Simulation summary

TASK on r2SCAN geometries gives β-Ga2O3 (C2/m) with Ta on 4.17% of the Ga sites (1.6×10²¹ cm⁻³) (periodic array of neutral dopants, site beside 6 O, at the undoped r2SCAN lattice, no spin-orbit coupling) (remark: not checked against measurements; dopant states pin the Fermi level, so the carrier count is an estimate) a mean energy of the lowest majority-spin Ta d level in the conduction band (above the valence band edge) of 5.38 eV, a bottom of the lowest majority-spin Ta d level in the conduction band (above the valence band edge) of 5.24 eV, a top of the lowest majority-spin Ta d level in the conduction band (above the valence band edge) of 5.59 eV, an electron occupancy of the lowest spin-up (majority) Ta d level in the conduction band of 13 % and a share on Ta of the lowest majority-spin Ta d level in the conduction band of 73 %.